Within r²SCAN, trigonal Pb6SSe4Te in P3m1, no. 156 is found to have a calculated min. direct gap of 0.713 eV.